{"formula": "Y2RuNi", "sg": "P4/mmm", "case": "La substituting for Y, 1 in 16", "xc": "r2SCAN+rVV10+SOC", "ΔE_sub [eV]": 0.50}
{"formula": "Ga2BiSbO8", "sg": "Cmmm", "case": "neutral Ga-on-Bi antisite, 48-atom cell, from the pure elements", "xc": "r2SCAN+D4", "formation energy E_f [eV]": 0.48}
{"formula": "Ba₂CaMg₃", "sg": "P4/mmm", "case": "Hf dopant on a Ca site, on 1 of 4 sublattice sites", "xc": "PBEsol", "N(E) within ~0.4 eV of E_F [states/eV per atom]": 0.956}
{"formula": "Zr₂TiPdTe₈", "case": "two-dimensional (2D) nanosheet", "xc": "r2SCAN", "CBM depth below vacuum [eV]": 4.77}